HfZr₂Ge₂ (hafnium zirconium germanide) [P4/mbm, tetragonal], (211) surface plane by RPBE -> adsorption energy of H by RPBE -1.12 eV, adsorption energy of OH by RPBE -2.164 eV, adsorption energy of H less that of OH by RPBE 1.04 eV
Gd₂Ni₂Sn intermetallic [Immm, orthorhombic], (112) surface plane by RPBE -> adsorption energy of H by RPBE -0.60 eV, adsorption energy of CO by RPBE -1.49 eV, adsorption energy of H less that of CO by RPBE 0.89 eV
Pd₈Au₂Te (palladium gold telluride) [C2/m, monoclinic] by RPBE -> adsorption energy of H by RPBE -0.42 eV, adsorption energy of S by RPBE -1.195 eV, adsorption energy of H less that of S by RPBE 0.78 eV
Nb₃Zn₃N (niobium zinc nitride) [Fd3̄m, cubic], (111) surface plane by RPBE -> adsorption energy of H by RPBE -1.191 eV
PrCuSn intermetallic [P6₃mc, hexagonal], (101̄2) surface plane by RPBE -> adsorption energy of H by RPBE -0.78 eV, adsorption energy of S by RPBE -2.59 eV, adsorption energy of H less that of S by RPBE 1.81 eV
full-Heusler Co₂FeGa, (110) surface plane by RPBE -> adsorption energy of H by RPBE -0.64 eV, adsorption energy of CH3 by RPBE 0.54 eV, adsorption energy of H less that of CH3 by RPBE -1.18 eV
rock-salt niobium carbide, (100) surface plane by RPBE -> adsorption energy of H by RPBE 0.41 eV
Y₄AsTe₃ [R3̄m, rhombohedral], (011̄8) surface plane by RPBE -> adsorption energy of H by RPBE 0.07 eV
ZrVW [Imma], (011) surface by RPBE -> adsorption energy of H by RPBE -0.73 eV
MgZn₂S₃ (magnesium zinc sulfide) [Cmc2₁, orthorhombic], (100) surface plane by RPBE -> adsorption energy of H by RPBE 1.84 eV
Bi4InSe7 [C2/m], (001) surface by RPBE (remark: relaxed again to a c axis 13% longer than its try's) -> adsorption energy of H by RPBE 0.56 eV, adsorption energy of OH by RPBE 0.32 eV, adsorption energy of H less that of OH by RPBE 0.24 eV
SmNiAs (samarium nickel arsenide) [P6̄m2, hexagonal], (101̄1) surface plane by RPBE -> adsorption energy of H by RPBE -0.93 eV, adsorption energy of CH3 by RPBE 0.03 eV, adsorption energy of H less that of CH3 by RPBE -0.96 eV
Bi₄GeTe₆S [P3̄m1, trigonal], (0001) surface plane by RPBE -> adsorption energy of H by RPBE 0.72 eV
Mn₂Fe₃Ga₃ intermetallic [Pmmm, orthorhombic], (001) surface plane by RPBE -> adsorption energy of H by RPBE 0.07 eV, adsorption energy of CH3 by RPBE 1.11 eV, adsorption energy of H less that of CH3 by RPBE -1.03 eV
ErAgAs2 [P4/nmm], (102) surface by RPBE -> adsorption energy of H by RPBE 0.02 eV
zirconium monoboride [Pnma, orthorhombic], slab: large by RPBE -> adsorption energy of H by RPBE -1.10 eV, adsorption energy of CH3 by RPBE -0.19 eV, adsorption energy of H less that of CH3 by RPBE -0.92 eV